Computed values

the Si(001)–RhSi interface, with interfacial Ge was studied in r2SCAN with HSE06 band edges (remark: this method failed its lab check), where its E_c − E_F at the interface equals 0.66 eV and its E_F − E_v at the interface equals 0.46 eV.